Calculated properties

- amorphous SiO₂ with 1.4 free OH groups per nm², one impact of a neutral 5 eV H atom, incident along the normal, aimed at a point 0.1 Å from the highest Si atom, on a line that passes 1.28 Å from O at the top and 1.96 Å from H 0.1 Å above the top, slab at 0 K: r2SCAN molecular dynamics (remark: not checked against measurements; one trajectory, not a mean; a learned potential made the glass) KE of reflected H 4.40 eV, retained energy fraction of reflected H 88.0 %, angle between the outgoing direction of the reflected H and the surface normal 32 °, angular deflection of the scattered hydrogen from its initial direction 148 °
- reaction NH* + O* → OH* + N* on Si-terminated CoSi2(111) precovered with 16.1 Si per nm², 1.12 nm² cell: harmonic transition-state theory on optB88-vdW//rev-vdW-DF2 (remark: the same calculation in rev-vdW-DF2 missed its lab check on clean surfaces' barriers) lg(k_f/s⁻¹) at 200 °C, site-normalised, unit coverages 8.4, lg(k_f/s⁻¹) at 300 °C, site-normalised, unit coverages 9.2, lg(k_f/s⁻¹) at 400 °C, site-normalised, unit coverages 9.7
- the gas-phase dissociative ionization e⁻ + NEt2 → NEt⁺ (rearranged) + C2H5 + 2 e⁻, parent molecule: diethylaminyl radical: B2GP-PLYP-D3(BJ)//ωB97X-D3(BJ) (remark: not checked against measurements) thermochemical onset at 0 K 9.94 eV
- the aqueous half-reaction [SnCl3(OH)(H2O)2] + 2 e⁻ ⇌ [SnCl3(OH)]²⁻ + 2 H2O: LC-ωPBE-D3(BJ)/SMD//B3LYP-D4 with no outer waters and a literature proton hydration energy (remark: the same calculation in ωB97M-V/SMD missed its lab check; the method's mean absolute error on like measurements is 0.44 V) standard-state reduction potential referenced to SHE -0.18 V
- clean Ir(111), Cl atom (bonded to Al) of intact adsorbed AlMeCl2, coverage 0.98 per nm²: PBEsol ΔSCF on r2SCAN+rVV10 geometries (remark: its lab check passed, but had no case like this) Cl 2p3/2 binding energy (referenced to the Fermi level, calibrated to one measured line) 198.30 eV
- perovskite SrTiO3 with 1 La for Sr and 1 Al for Ti in 4 formula units, lowest arrangement found, stress-free, space group P2, pseudocubic axes a ≤ b ≤ c: r2SCAN+rVV10 (remark: this method missed its lab check; functionals disagree on whether it's polar; omits the quantum motion that keeps real SrTiO3 non-polar) soft TO mode frequency for E ∥ a 37 cm^-1, soft TO mode frequency for E ∥ b 91 cm^-1, soft-mode frequency ω_s in the c direction 149 cm^-1, fraction of the a-axis ionic permittivity due to the soft mode 0.26, soft-mode dielectric strength normalised to the sum over all polar phonons (E ∥ b) 0.15, proportion of the ionic dielectric response along c arising from the soft phonon 0.16
- zinc-blende Si₀.₅Ge₀.₅ in F-43m, W interstitial, an ordered alloy, in its lowest form at each charge: DFT-HSE06 (remark: not checked against measurements) elastic dipole P at charge 0, with P_ij = P δ_ij (positive for expansion of the host) 2.3 eV
- amorphous Ga-Zn oxide (Ga:Zn = 1:1), Zn atom (neighbours O at 1.80, 1.88 and 1.98 Å; nearest metal Zn at 2.71 Å; 2.51 Å from the defect) at an O vacancy (charge +2; the missing O was bonded to 2 Ga and 2 Zn; nearest metals Ga at 1.8 Å, Ga at 2.4 Å, Zn at 2.5 Å, Zn at 2.8 Å and Zn at 2.8 Å): LAK on r2SCAN geometries (remark: such values missed their lab check; a learned potential made the glass; includes a lasting rearrangement of the glass) ⁶⁷Zn NQCC (C_Q) 56.4 MHz, EFG asymmetry parameter η 0.46
- CoSi(100), Co/Si-terminated: CO* → C* + O*: harmonic transition-state theory on rev-vdW-DF2 (remark: this method missed its lab check on barriers) log10 k_fwd (s⁻¹) at 200 °C -16.5, log10 k_fwd (s⁻¹) at 300 °C -11.6, log10 k_fwd (s⁻¹) at 400 °C -8.1, log10 γ at 300 °C, γ = reaction probability per gas-surface collision -9.6
- hydroxylated monoclinic HfO2(001), with 7.6 bridging OH per nm², reaction O-H* + ZrCp(NMe2)3 → O-Zr(C5H5)(NMe2)2* + HNMe2 (first ligand exchange), 1.06 nm² cell: transition-state theory on r2SCAN+rVV10 (remark: this method missed its lab check on barriers; a lower path may exist; crowded by its periodic images) log₁₀ of the first-order rate constant for reaction from the adsorbed state, in s⁻¹, at 100 °C 11.3, log₁₀ of the first-order rate constant for reaction from the adsorbed state, in s⁻¹, at 200 °C 11.7, log₁₀ of the first-order rate constant for reaction from the adsorbed state, in s⁻¹, at 300 °C 11.9, log₁₀ of the first-order rate constant for reaction from the adsorbed state, in s⁻¹, at 400 °C 12.1
- atomic Ru adsorbed on Ru(0001) precovered with 3.9 C per nm², 1.02 nm² cell: rev-vdW-DF2 (remark: this method missed its lab check on clean surfaces; the search may have missed a lower arrangement of the layer) formation energy relative to Ru(s) 1.50 eV, E_ads − E_ads(clean surface), positive if weaker 0.16 eV
- In-Ga-Zn oxide (amorphous, 1:1:2 metal atomic ratio), In atom (with a share of the trapped electrons; neighbours O at 2.13, 2.17 and 2.24 Å; nearest metal Zn at 2.61 Å; 1.51 Å from the defect) at an O vacancy (charge 0; the missing O was bonded to 1 In, 1 Ga and 2 Zn; nearest metals In at 1.5 Å, Zn at 2.2 Å, Zn at 2.3 Å, Ga at 2.7 Å and Zn at 3.5 Å): HSE06 on r2SCAN geometries (remark: such values missed their lab check, which had only other elements; a learned potential made the glass) quadrupole coupling constant C_Q of ¹¹⁵In -424 MHz, EFG asymmetry parameter η 0.57
- gas-phase reaction Mg(EtCp)2 + H2O → Mg(EtCp)(OH) + EtCpH: r2SCAN-D4//PBE0-D3(BJ) (remark: not checked against measurements) reaction enthalpy at 298 K 38.6 kJ/mol
- CCHCC(a) → CHC(a) + C2(a) on the tungsten (110) surface: harmonic transition-state theory on optB88-vdW//rev-vdW-DF2 (remark: the same calculation in rev-vdW-DF2 missed its lab check on barriers) log10 k_fwd (s⁻¹) at 200 °C 9.8, log10 k_fwd (s⁻¹) at 300 °C 10.4, log10 k_fwd (s⁻¹) at 400 °C 10.7, base-10 logarithm of the per-site reverse rate constant in s⁻¹ at 300 °C and unit coverages -0.9
- In-Ga-Zn oxide (amorphous, 1:3:2 metal atomic ratio), O atom (bonded to 1 In and 2 Ga; 3.23 Å from the defect) at interstitial H (charge +1; as a hydroxyl; nearest metals Ga at 2.4 Å, Ga at 2.5 Å, Ga at 2.5 Å, Ga at 2.7 Å and In at 3.2 Å): DFT-r2SCAN (remark: such values missed their lab check; a learned potential made the glass) ¹⁷O QCC (C_Q) 5.77 MHz, EFG asymmetry parameter η 0.50
- one Au atom on free-standing monolayer h-BN with a single B vacancy, at 4% biaxial tension: RPBE on r2SCAN+rVV10 geometries (remark: not checked against measurements; assumes that the spin changes freely; leaving the opening costs more) through-plane migration barrier across the sheet from the landing site 0.63 eV
- gas-phase dissociative ionization e⁻ + GaCl2(OPh) → GaCl(OPh) + Cl⁺ + 2 e⁻: ωB97M-V//ωB97X-D3(BJ) (remark: not checked against measurements) thermochemical onset at 0 K 17.14 eV
- SiMe2Cl2 adsorbed on bare TiN(100), coverage 0.86 per nm², intact: rev-vdW-DF2 (remark: partly dissociated, with a bond stretched by over 18%; at best metastable, as a reacted form is lower in r2SCAN+rVV10) shortest interfacial Cl-Ti bond, adsorbate Cl to substrate Ti 2.51 angstrom
- zinc-blende AlP in F-43m, O substituting for P, charge -1, O relaxed off the site, no free-carrier scattering, 1e20 defects/cm³: PBEsol (partly with r2SCAN force constants) + T-matrix and Boltzmann transport (remark: the same calculation in r2SCAN missed its lab check on dopants that give free carriers; the defect's scattering is probably a little low) lattice contribution to thermal conductivity at 300 K including boundary scattering with L_b = 20 nm 8.54 W m-1 K-1, lattice contribution to thermal conductivity at 300 K including boundary scattering with L_b = 100 nm 15.8 W m-1 K-1, lattice contribution to thermal conductivity at 300 K including boundary scattering with L_b = 1000 nm 27.1 W m-1 K-1
- surface decomposition of Mo(NO)* to Mo* + NO* over Mo(110): harmonic transition-state theory on RPBE//rev-vdW-DF2 (remark: a ligand is bound by another atom than usual) log10 k_fwd (s⁻¹) at 200 °C 7.7, log10 k_fwd (s⁻¹) at 300 °C 8.6, log10 k_fwd (s⁻¹) at 400 °C 9.3
- (01-12) InF₃, reaction In* + 3 F* + SiBr4(g) → In vacancy + InF2Br(g) + SiFBr3(g) at a top In atom (originally bonded to 6 F), 1.17 nm² cell: r2SCAN+rVV10 (remark: this method missed its lab check on which materials etch) overall reaction energy per atom removed 3.64 eV
- alpha-Al2O3 in R-3c, N on O's site next to a vacancy of O, charge 0, spin 1/2, about C1 symmetry, nucleus: Al with 5 O at 1.84 to 1.94 Å, 3.39 Å from the atom with the most spin: PBEsol on HSE06 geometries aluminum-27 nuclear quadrupole coupling eQV_zz/h 6.90 MHz, Voronoi spin population of the atom 0.219 electrons
- SiC in P6₃mc, substitutional Tl on the Si site at the (3,1) single Shockley stacking fault on the (0001) plane, 4H polytype, Zhdanov numbers counted towards the Si face, charge -1: r2SCAN (VASP) (remark: not checked against measurements; uncertain by about 0.005 eV from the potential step across the fault) segregation energy (on the site nearest the fault plane, negative if bound, from the bulk's hexagonal site, from the side of the polar fault on which the guest's energy is lower) 0.021 eV, segregation energy (on the lowest site near the fault, negative if bound, from the bulk's hexagonal site, from the side of the polar fault on which the guest's energy is lower) -0.070 eV
- 180° domain wall on the (10-10) plane in wurtzite Al₀.₅₇₄Mg₀.₂₁₃Ti₀.₂₁₃N, the zigzag inversion boundary IDB*, one random arrangement of 216 sites: PBEsol on r2SCAN+rVV10 geometries (remark: not checked against measurements) domain wall formation energy per unit area 178 mJ/m², average domain wall migration barrier per unit area for a one-step advance of a flat wall 270 mJ/m²